Q: What does r2SCAN meta-GGA give for HfTe3O8 (space group Ia-3)?
A: The magnetic moment is 0.00 μB per atom.